DFT results

When K$_{2}$TaO$_{3}$F in #107 is calculated with r²SCAN shifted to the HSE06 gap, the refractive index for 589 nm light polarised normal to the c axis is 1.83 and the RI at 589 nm (along c) is 1.77.